The (100) surface of Sr2CoSi2O7 (P-421m) (ending in O over Sr) was studied in r²SCAN+U, where its empty surface states below conduction bottom equals 0.82 eV and its tensile surface stress averaged over directions equals 0.9 N/m.